| crystal | case | theory | remark | result |
|---|---|---|---|---|
| bare tungsten(110) | dicarbonyl(methylcyclopentadienyl)(nitrosyl)molybdenum adsorbed on a full inhibitor layer of acetylacetone (enol) (bound by Hacac → C5H7O2* + ½ H2; 2.7 per nm²), less one molecule per cell,, 1.48 nm² periodic slab model | r2SCAN+rVV10 | the adsorbed molecule has taken so much charge that it has all but reacted | d(Mo_ads–W_surf), shortest 2.65 Å |
| methylated amorphous SiO2 model of SiOCH (2.8 × 10¹⁴ Si-CH3/cm², 1.4 × 10¹⁴ OH/cm²) following chemisorption by O-H* + WCl5 → O-WCl4* + HCl | reaction WCl4* + H2 → WHCl3* + HCl, supercell area 1.45 nm², p_gas = 10 Pa | transition-state theory on HSE06-D3(BJ)//r2SCAN+rVV10 | not checked against measurements; one patch of a glass that a learned potential made; the reference surface relaxed to a lower form; the slab may have a lower form | activation energy for reaction out of the adsorbed state from the Arrhenius equation at 250 °C 0.91 eV; log k (base 10, k in s⁻¹) for the surface reaction from the adsorbed state at 250 °C 0.3; log k_b (base 10, backward reaction, s⁻¹) at 250 °C 8.5; E_A (Arrhenius) for volatile product desorption at 250 °C 0.30 eV; log10 of the desorption rate constant of the gaseous product in s⁻¹ at 250 °C 11.8; log10 of the reaction probability per surface collision at 250 °C -11.7 |
| clean TiN(100) | reaction Mo(CO)6 → Mo(CO)5* + CO* at a full inhibitor layer of 1-octanethiol (bound by OctSH → C8H17S* + ½ H2; 5.6 per nm²), 1.78 nm² periodic slab model | optB88-vdW//r2SCAN+rVV10 | not checked against measurements; from a constrained structure, not a true saddle; other bonds change too | apparent barrier (transition state vs. separated reactants) 8.41 eV; surface reaction barrier starting from the adsorbed state 8.84 eV; transition-state destabilization by the inhibitor (positive if raised), inhibited minus uninhibited surface at their respective best sites 9.23 eV |
| bare ruthenium(0001) | reaction Co(iPr-amd)2 → Co(iPr-amd)* + iPr-amd* (Co(iPr-amd)2 = bis(N,N'-diisopropylacetamidinato)cobalt), supercell area 1.57 nm², p_gas = 10 Pa | transition-state theory on rev-vdW-DF2//r2SCAN+rVV10 | this method missed its lab check on sticking probabilities; a higher saddle may lie on the way; crowded by its periodic images; the adsorbed molecule has a nearly broken bond; the product can fall back, so it assumes a further step that takes 1 s; with estimated vibrations | log10(net TOF / s⁻¹) at 150 °C, without competing reactions 1.4; log10(net TOF / s⁻¹) at 250 °C, without competing reactions 1.1; log10(net TOF / s⁻¹) at 350 °C, without competing reactions 0.8; log10(net TOF / s⁻¹) at 450 °C, without competing reactions 0.6 |
| chlorinated (-111) surface of monoclinic HfO2 with terminal and bridging Cl coverages of 2.3 and 6.9 nm⁻², respectively | methoxo(methyl)bis(methylcyclopentadienyl)hafnium adsorbed, supercell area 1.31 nm², p_gas = 10 Pa | transition-state theory on optB88-vdW//r2SCAN+rVV10 | not checked against measurements; includes the strain of a crowded layer | log10 θ_eq of the intact molecule at 250 °C, neglecting reactions -6.6 |
| amorphous Al2O3 film surface with an areal OH density of 7.2/nm² | reaction [C4H10O3P]* + Mo(PhEt)2 → [C4H10O3P]Mo(PhEt)* + PhEt (Mo(PhEt)2 = bis(ethylbenzene)molybdenum) at a full inhibitor layer of butylphosphonic acid (bound by BuPO3H2 + OH* → PC4H10O3* + H2O; 5.4 per nm²), less one molecule per cell,, supercell area 1.11 nm², p_gas = 10 Pa | transition-state theory on optB88-vdW//r2SCAN+rVV10 | not checked against measurements; crowded by its periodic images; from a constrained structure, not a true saddle; one patch of a glass that a learned potential made; the products lie above the transition state; the reference layer relaxed to a lower form; the separated products may be too high; the slab has a lower form; with estimated vibrations | log10(net TOF / s⁻¹) at 150 °C, without competing reactions -20.3; log10(net TOF / s⁻¹) at 250 °C, without competing reactions -15.7; log10(net TOF / s⁻¹) at 350 °C, without competing reactions -13.3 |
| hydroxylated m-ZrO2(-111) slab carrying 4.5 bridging OH per nm² | reaction Ru(C6H6)(chd) → Ru(C6H6)* + chd (Ru(C6H6)(chd) = (benzene)(1,3-cyclohexadiene)ruthenium), 1.33 nm² periodic slab model | optB88-vdW//r2SCAN+rVV10 | r2SCAN+rVV10 missed its lab check on barriers; a lower path may exist | surface reaction barrier starting from the adsorbed state 1.99 eV; apparent barrier (transition state vs. separated reactants) 0.96 eV |
| amorphous Si3N4 with 4.3 NH2 and 4.3 NH per nm² | reaction [C4H10O3Si]H* + MoCl5 → [C4H10O3Si]MoCl4* + HCl at a full inhibitor layer of butyltrihydroxysilane (bound by Si(nBu)(OH)3 + NH2* → SiC4H11O3* + NH3; 3.4 per nm²), 1.16 nm² cell, gas at 10 Pa | transition-state theory on optB88-vdW//r2SCAN+rVV10 | not checked against measurements; from a constrained structure, not a true saddle; its edge-sharing tetrahedra may be unusually reactive; its electronic state is in doubt; one patch of a glass that a learned potential made; the slab has a lower form; with estimated vibrations | activation energy for reaction out of the adsorbed state from the Arrhenius equation at 400 °C 0.88 eV; log k (base 10, k in s⁻¹) for the surface reaction from the adsorbed state at 400 °C 4.1 |